freestanding (110)-oriented tetragonal ZrO$_2$ (P42/nmc) thin film with a thickness of 6 cation layers, clean slab, indexed to a 3.6 × 3.6 × 5.2 Å bulk cell by PBEsol on r2SCAN+rVV10 geometries (remark: not checked against measurements; it may have no barrier to the lower form; only metastable) => surface energy (mean of both faces) 1.82 J/m2, energy relative to the bulk monoclinic (P21/c) phase 580.8 meV per cation, magnitude of the difference between its faces' vacuum levels 0.01 eV
m-HfO$_2$ (110) slab in vacuum (P21/c, 8 cation layers), ε$_{xx}$ = ε$_{yy}$ = -1.5%, clean slab by r2SCAN+rVV10 (remark: not checked against measurements) => surface energy (mean of both faces, relative to the equally strained crystal) 1.98 J/m2, energy relative to the bulk monoclinic (P21/c) phase without strain 585.4 meV per cation, energy of the equally strained crystal that it was cut from relative to the bulk monoclinic (P21/c) phase without strain 17.5 meV per cation, magnitude of the difference between its faces' vacuum levels 0.00 eV
freestanding (001)-oriented film of TiO$_2$ in the α-PbO$_2$ structure (Pbcn, 7 cation layers thick), clean slab, indexed to a 4.5 × 5.5 × 4.9 Å bulk cell by PBEsol on r2SCAN+rVV10 geometries (remark: not checked against measurements) => surface energy (mean of both faces) 1.21 J/m2, magnitude of the difference between its faces' vacuum levels 0.00 eV
m-Hf$_{0.5}$Zr$_{0.5}$O$_2$ (001) slab in vacuum (P21/c, 6 cation layers), clean surfaces, Hf and Zr occupying alternate lattice planes by LDA on r2SCAN+rVV10 geometries (remark: not checked against measurements) => surface energy (mean of both faces) 1.91 J/m2, energy relative to the bulk monoclinic (P21/c) phase 527.7 meV per cation, energy of the crystal that it was cut from relative to the bulk monoclinic (P21/c) phase 0.3 meV per cation, magnitude of the difference between its faces' vacuum levels 0.08 eV
substrate-free film of 6 cation layers cut parallel to (10-10) from a wurtzite-type GaN crystal (P63mc), ε$_{xx}$ = ε$_{yy}$ = +2%, clean slab by PBEsol on r2SCAN+rVV10 geometries (remark: not checked against measurements) => surface energy (mean of both faces, relative to the equally strained crystal) 1.63 J/m2, energy relative to the bulk wurtzite (P63mc) phase without strain 314.8 meV per cation, energy of the equally strained crystal that it was cut from relative to the bulk wurtzite (P63mc) phase without strain 22.9 meV per cation, magnitude of the difference between its faces' vacuum levels 0.01 eV
Rh2Si (Pnma), (111) surface, outer planes as cut: Rh/Rh/Si/Si at depths of 0.0/0.2/0.8/1.0 Å, axes: 5.5 × 3.9 × 7.4 Å by r2SCAN+rVV10//rev-vdW-DF2 (remark: not checked against measurements) => surface energy (at mid-range chemical potentials) 2.55 J/m2
substrate-free film of 3 cation layers cut parallel to (0001) from a wurtzite-type AlN crystal (P63mc), 3 H⁺ on the negative surface balanced by as many OH⁻ on the positive surface, adsorbed in a 33 Å² (2×2) cell by r2SCAN+rVV10 (remark: not checked against measurements) => surface energy (mean of both faces, relative to the crystal and free H2O at 0 K) -0.08 J/m2, energy relative to the bulk wurtzite (P63mc) phase and free H2O at 0 K -27.3 meV per cation
substrate-free GeO$_2$ film (tetragonal rutile, P42/mnm) with (110) orientation and 4 layers of cations, 2×1 in-plane cell, uptake of 1 H$_2$O per face per 36 Å² by PBEsol on r2SCAN+rVV10 geometries (remark: the same calculation in r2SCAN+rVV10 missed its lab check) => surface energy (mean of both faces, relative to the crystal and free H2O at 0 K) 0.41 J/m2, energy change from the bare film (per H2O taken up, negative if favorable) -1.318 eV
orthorhombic IrSi(201) surface (Pnma, No. 62), outer planes as cut: IrSi/Ir/Si/Si at depths of 0.0/0.2/0.6/0.9 Å, axes: 5.6 × 3.3 × 6.3 Å by RPBE//rev-vdW-DF2 (remark: not checked against measurements) => surface energy 2.12 J/m2
tetragonal Mo$_5$Si$_3$(101) surface (I4/mcm, No. 140), outer planes as cut: Mo/Mo/Si/Mo at depths of 0.0/0.7/1.1/1.3 Å, axes: 9.7 × 9.7 × 4.9 Å by optB88-vdW//rev-vdW-DF2 (remark: not checked against measurements) => surface energy (at mid-range chemical potentials) 2.61 J/m2